HSE06 under pressure (with r²SCAN's cells and pressures) run on orthorhombic ScAl₃C₃ [Pnma] finished: volume deformation potential aV of the smallest direct HSE06 gap = 0.75 eV
HSE06 under pressure (with r²SCAN's cells and pressures) run on rhombohedral K₄CdP₂ [R3̄m] finished: volume deformation potential aV of the smallest direct HSE06 gap = -2.57 eV
HSE06 under pressure (with r²SCAN's cells and pressures) run on rhombohedral Rb₂K₄CdP₂Te [R3̄m] finished: volume deformation potential aV of the smallest direct HSE06 gap = -2.73 eV
HSE06 under pressure (with r²SCAN's cells and pressures) run on LaB3C3 [Pm-3n] finished: volume deformation potential aV of the smallest direct HSE06 gap = -2.56 eV
HSE06 under pressure (with r²SCAN's cells and pressures) run on trigonal YCuZnAs₂ [P3m1] finished: volume deformation potential aV of the smallest direct HSE06 gap = -1.72 eV